DFT results

compound; symmetry; case; functional; remark; 1D effective phonon energy ħΩ, charge +1, +1/0 CCD [meV]; Franck–Condon relaxation energy in charge state 0 after a vertical transition from charge state +1 [eV]; Huang–Rhys factor in charge state 0, starting from the geometry of charge state +1; 1D effective phonon energy ħΩ, charge 0, +1/0 CCD [meV]; emission FWHM at 0 K for electron capture in charge state +1 [eV]
monoclinic HfO2; P21/c; La on Hf's site, net spin 2 μB at charge +1 and 1 μB at charge 0; DD-r2SCAN; "the same atoms are lower as another defect; such values missed their lab check"; 32; 1.48; 40; 33; 0.63